First-principles data

Pt2UCaGe2 (Imm2, No. 44) was studied in r2SCAN meta-GGA, where its density equals 11.28 g/cm³, its energy above competing phases equals -14 meV/atom, its cohesive energy equals 5.38 eV/atom and its states at Fermi level equals 0.16 per eV per atom.
Within r2SCAN+rVV10, a TlHgLi2(111) slab (P4/mmm, No. 123) is found to have a surface energy of 0.74 J/m2.
Within a fit to the RPA's screening (on r2SCAN's bands), GaLa3O6 (Cmc21, No. 36) is found to have an inverse range of the screening of 1.39 Å⁻¹.
ordered Mg0.9375Cd0.0625 (P-6m2, No. 187) was studied in r2SCAN meta-GGA, where its magnetic moment equals 0.00 μB/atom.
The (110) surface of Th3Cd2C (P4132) was studied in r2SCAN meta-GGA, where its surface energy equals 1.06 J/m2.
Within r2SCAN meta-GGA, CoFeAs (P-62m, No. 189) is found to have a root-mean-square Fermi velocity of 1.54 10⁵ m/s, a plasma frequency along a of 1.19 eV, a plasma frequency along b of 1.19 eV and a plasma frequency along c of 0.89 eV.
Within r2SCAN+rVV10, Sn3Sr14As12 (R3, No. 146) is found to have a magnetic moment of 0.00 μB/atom.
Within HSE06 hybrid DFT, Mn4CaO8 (P21/c, No. 14) is found to have a largest atomic moment of 3.25 μB, a magnetisation of 0.00 T and a lead of parallel spins over the best other order of -23 meV per magnetic atom.
Within r2SCAN meta-GGA, Tl3GeTe3 (P-1, No. 2) is found to have a volume of 35.5 Å³/atom.
Within HSE06 hybrid DFT, CdNa6I8 (Fm-3m, No. 225) is found to have a calculated band gap of 3.60 eV.
Within r2SCAN meta-GGA, an Au4Mg2Sr(110) slab (I4/mmm, No. 139) is found to have a surface energy of 0.84 J/m2.
cubic MoNa2O4 was studied in HSE06 hybrid DFT (remark: with a line 94% as strong at 938 cm⁻¹), where its frequency of the strongest Raman line in HSE06 equals 312 cm⁻¹.